r2SCAN molecular dynamics run on Al2O3, lattice Al atom given an initial recoil energy, corundum structure, PKA coordinated by 6 O, 190-atom supercell at 0 K, recoil direction [0.57 0.43 -1 -0.31], 3° from the direction to a bonded neighbor, impact parameter 0.1 Å with the O atom 1.9 Å ahead (remark: this method missed its lab check in oxides; from the kinematics of one head-on collision with a free atom) finished: minimum hydrogen ion kinetic energy to reach the recoil threshold for any stable defect = 269 eV, minimum helium ion kinetic energy to reach the recoil threshold for any stable defect = 83.1 eV, minimum boron ion kinetic energy to reach the recoil threshold for any stable defect = 45.8 eV, minimum fluorine ion kinetic energy to reach the recoil threshold for any stable defect = 38.6 eV, minimum argon ion kinetic energy to reach the recoil threshold for any stable defect = 38.9 eV, minimum arsenic ion kinetic energy to reach the recoil threshold for any stable defect = 48.0 eV
r2SCAN molecular dynamics run on SiC (P63mc), recoiling Si atom, 4H polytype, on one of the polytype's inequivalent sites, bonded to 4 C, 192-atom cell at 0 K, kicked about 3° off [10-10], 17° from pointing at a bonded neighbour, on a line that passes 0.5 Å from the C atom 1.8 Å ahead (remark: not checked against measurements; from the kinematics of one head-on collision with a free atom) finished: minimum hydrogen ion kinetic energy to reach the recoil threshold for any stable defect = 177 eV, minimum helium ion kinetic energy to reach the recoil threshold for any stable defect = 54.3 eV, minimum boron ion kinetic energy to reach the recoil threshold for any stable defect = 29.5 eV, minimum fluorine ion kinetic energy to reach the recoil threshold for any stable defect = 24.6 eV, minimum argon ion kinetic energy to reach the recoil threshold for any stable defect = 24.4 eV, minimum arsenic ion kinetic energy to reach the recoil threshold for any stable defect = 29.9 eV
r2SCAN molecular dynamics run on Si (Fd-3m), recoiling Si atom, bonded to 4 Si, 144-atom cell at 0 K, kicked along [-1 -0.52 -0.09], 43° from pointing at a bonded neighbour, on a line that passes 1.2 Å from the Si atom 3.7 Å ahead (remark: not checked against measurements; may be too low, as the damage wasn't relaxed; from the kinematics of one head-on collision with a free atom) finished: minimum hydrogen ion kinetic energy to reach the recoil threshold for any stable defect = 256 eV, minimum helium ion kinetic energy to reach the recoil threshold for any stable defect = 78.3 eV, minimum boron ion kinetic energy to reach the recoil threshold for any stable defect = 42.6 eV, minimum fluorine ion kinetic energy to reach the recoil threshold for any stable defect = 35.5 eV, minimum argon ion kinetic energy to reach the recoil threshold for any stable defect = 35.3 eV, minimum arsenic ion kinetic energy to reach the recoil threshold for any stable defect = 43.1 eV
r2SCAN molecular dynamics run on C (Fd-3m, cubic), lattice C atom given an initial recoil energy, primary knock-on atom with 4 bonds to carbon, 0 K simulation cell of 184 atoms, launched roughly 3° off [100] and 52° from head-on toward a bonded neighbor, launch line passing 0.2 Å from the carbon atom 3.5 Å ahead (remark: not checked against measurements; from the kinematics of one head-on collision with a free atom) finished: minimum hydrogen ion kinetic energy to reach the recoil threshold for any stable defect = 109 eV, minimum helium ion kinetic energy to reach the recoil threshold for any stable defect = 41.5 eV, minimum boron ion kinetic energy to reach the recoil threshold for any stable defect = 31.2 eV, minimum fluorine ion kinetic energy to reach the recoil threshold for any stable defect = 32.8 eV, minimum argon ion kinetic energy to reach the recoil threshold for any stable defect = 43.7 eV, minimum arsenic ion kinetic energy to reach the recoil threshold for any stable defect = 65.3 eV